Computed values

Compound & Case & Functional & Remark & C_Q(¹¹⁵In) [MHz] \\
\hline
underdense amorphous InGaZnO4 of density 5.24 g/cm³ & In atom (bonded to 6 O; to 5 O without the defect; 2.63 Å from the defect) at interstitial H (charge +1; as a hydroxyl; nearest metals In at 2.6 Å, In at 2.7 Å, Ga at 3.0 Å, Ga at 3.1 Å and Zn at 3.1 Å) & HSE06 on r2SCAN geometries & such values missed their lab check, which had only other elements; a learned potential made the glass & -172 \\